DFT results

At the rVV10 level, C10H6In2F4N4 (C2/m) (remark: without LO-TO splitting) shows a highest phonon wavenumber at q = 0 (without LO–TO splitting) of 3257 cm-1.

According to AM05, TiAu2 (I4/mmm) has a mean Fermi speed of 1.759 10⁵ m/s.

According to DFT-PBEsol, CuTiV (Cmmm) (on the lattice of HfTiCu) has a mean nearest-neighbour (NN) spacing of 2.735 angstrom and a ⟨d⟩ from the V site to its 12 NNs of 2.875 angstrom.

At the r2SCAN+SOC level, GeSiY (P6_3/mmc) shows a mean density of states in a window of roughly ±0.4 eV centred on EF of 0.507 states/eV per atom and an energy relative to the P6/mmm ordering of 6.162 meV per atom.

At the HISS level, cubic perovskite BaNpO3 shows an atomic volume of 17 A^3/atom.

At the PET-MAD-S 1.6 (machine-learned potential) level, Cs2HfLi2S4 (C222) shows a wavenumber of the lowest-lying optical phonon at the Brillouin zone centre (negative if imaginary) of 25.09 cm-1.

According to DFT (r2SCAN), B20 RuGe (P213) (+1.5% uniaxial strain along [001], other dimensions held) has an energy relative to the unstrained structure of 2.313 meV per atom and a tension-positive uniaxial stress of 3.653 GPa.

According to rigid-ion Morse (force field), MgO12Sr3Zr4 (P-42m) has an atomic volume of 14 A^3/atom.

At the AM05 level, copper(II) molybdate-III shows a mean density of states in a window of roughly ±0.4 eV centred on EF of 0.408 states/eV per atom and a largest on-site spin moment of 0.002 μB.

At the PET-OMat-S (machine-learned potential) level, Mo3GaC2 (P63/mmc) shows a GH of 100.7 GPa, an aggregate Young's modulus Y (VRH) of 258.7 GPa, an elastic modulus C11 of 313.9 GPa, an elastic modulus C12 of 111.6 GPa, an elastic modulus C13 of 162.7 GPa and an elastic modulus C33 of 304.2 GPa.

At the DFT (r2SCAN) level, Co2InMnN (P4/mmm) (-0.8% uniaxial strain along [001]) shows a magnetization M of 1.0 μB per atom.

According to DFT (LDA), rutile tungsten dioxide (P4_2/mnm) (remark: doubtful) has a mean density of states in a window of roughly ±0.2 eV centred on EF of 0.279 states/eV per atom.